DFT results

trisilylamine adsorbed on Ru(0001), with a quarter layer of O in hcp hollows (2×2), undissociated, 0.99 molecules/nm²
functional: rev-vdW-DF2
remark: at best metastable, as a reacted form is lower in r2SCAN+rVV10
length of the shortest adsorbate-to-surface H-Ru bond: 1.86 angstrom